DFT results

DFT-r2SCAN gives the Pd<sub>2</sub>HfGa(11-20) surface (P6<sub>3</sub>/mmc, #194) a vacuum work function of 4.50 eV.
r²SCANh gives BaSnO<sub>2</sub> (P2<sub>1</sub>/c, #14) a calculated E<sub>g</sub> of 2.31 eV.
r²SCAN+rVV10 predicts that the (100) surface of Bi5CuS8 (C2) has a VBM depth below vacuum of 5.08 eV.
r²SCAN+rVV10 gives hexagonal palladium monotelluride a formation energy per atom of -0.35 eV per atom. Measurements on it find a formation enthalpy of -9 kcal/mol, or -0.195 eV/atom (298 K).
DFT-r2SCAN predicts that CaGdTh(PO<sub>4</sub>)<sub>3</sub> (P1, #1) has a compression modulus of 119 GPa.
the study of a defect in DD-RSH-CAM (in r²SCAN's lattice) predicts that F<sub>i</sub> in CdZn<sub>3</sub>Se<sub>4</sub> (P-43m, #215) has a DD-RSH-CAM donor transition level below the conduction band minimum of 2.08 eV, a defect acceptor level above the VBM (DD-RSH-CAM) of 0.63 eV and a distance of the deepest charge transition level from the closer band edge, calculated with DD-RSH-CAM of 0.63 eV.
DFT-r2SCAN predicts that CaNi<sub>4</sub>C (Cmcm, #63) has a density ρ of 5.21 g/cm³, a signed distance to the hull of all other phases (positive above) of 434 meV per atom, a cohesive energy per atom of 4.41 eV per atom and a N(E<sub>F</sub>) of 0.54 per eV per atom.
RPA, on RPBE's structures predicts that the NbAlB<sub>4</sub>(0001) surface (P6/mmm, #191) has a ΔE<sub>ads</sub> of CO at the RPA level of -0.42 eV.